First-principles data

crystal & case & theory & remark & shortest F-Si distance (adsorbate F, surface Si) [Å] & shortest F-Mo distance (adsorbate F, surface Mo) [Å] \\
\hline
atomic F adsorbed on Si-terminated Mo$_{3}$Si(110) precovered with 14.8 F per nm² & lateral cell area: 1.35 nm² & rev-vdW-DF2 & the surface itself rearranges; the layer has a lower arrangement that the search missed; may include a further rebuilding of the surface & 1.69 & 2.28 \\